Computed values

TlNiSb2 (thallium nickel antimonide) in P-4m2, #115, same cell size and shape as TlAlSb2 / DFT (PBE) / calculated band gap E<sub>g</sub> 0.00 eV
diamond cubic elemental silicon / DFT (PBEsol) / calculated band gap E<sub>g</sub> 0.47 eV; vs measured: band gap = 1.1 eV (crystalline)